Computed values

Q: What does Boltzmann equation in the hybrid HSE06 give for Cu3Ta7O19 (space group #5) (temperature: 300)?
A: The average lattice thermal conductivity at room temperature (HSE06) is 2.84 W m-1 K-1, the lattice thermal conductivity along the least conductive direction at room temperature (BTE, HSE06) is 2.59 W m-1 K-1, the κL,max/κL,min at room temperature (HSE06, BTE) is 1.26, the HSE06 average phonon linewidth-to-frequency ratio at room temperature is 2.9 % and the off-diagonal share of the lattice thermal conductivity at room temperature in an HSE06 BTE calculation is 29.60 %.

Task: estimate the DFT-r2SCAN result for Co3RuBe16Al3Si (space group R3m).
Answer: heat of formation -0.34 eV per atom

Q: What does DFT-r2SCAN give for Ag2InAlTe4 (space group #7)?
A: The shear modulus of elasticity is 15 GPa and the E is 41 GPa.

Q: What does DFT-r2SCAN give for the (010) facet of BaHgSnP2 (space group #9)?
A: The specific surface energy is 0.62 J m-2.

Task: estimate the r2SCAN+rVV10 result for the (010) facet of MgCd2PI3 (space group #6).
Answer: specific surface energy 0.39 J m-2

Task: estimate the r2SCAN+U result for Mg3VO4 (space group Cmmm).
Answer: total magnetic moment per atom 0.00 μB per atom

Task: estimate the DFT-r2SCAN result for Y3ON (space group #12).
Answer: volume 17.9 A^3/atom

Task: estimate the DFT-HSE06 result for MnAl3Sb3Se (space group #160).
Answer: volume 28.6 A^3/atom

Q: What does DFT-r2SCAN give for Pd2MoO4 (space group #15)?
A: The volume is 12.5 A^3/atom.

Task: estimate the DFT-HSE06 result for wolframite-type gallium tantalate (space group #13).
Answer: heat of formation -2.53 eV per atom

Task: estimate the DFT-r2SCAN result for the (103) facet of ZnBi2 (space group #92).
Answer: specific surface energy 0.32 J m-2

Task: estimate the DFT-r2SCAN result for NaCaWReO8 (space group #82).
Answer: total magnetic moment per atom 0.00 μB per atom